α-cristobalite SiO2(101) surface with 4.9 single silanol groups per nm², surface O atom (bonded to H and Si, and to Ru of the adsorbate; donating an H bond to O; 0.1 Å below the adsorbate-free surface's top heavy atom) beside the adsorbed product of the step O-H* + Ru(EtCp)(dmpd) → O-Ru(dmpd)* + EtCpH (dmpd = 2,4-dimethylpentadienyl), at a coverage of 0.61/nm² | PBEsol ΔSCF on r2SCAN+rVV10 geometries (remark: its lab check passed, but had no case like this; the product may have lower forms) | O 1s XPS binding energy referred to the vacuum level of the surface before adsorption and calibrated to a single measured peak: 538.89 eV | O 1s binding energy shift relative to the substrate peak: 0.95 eV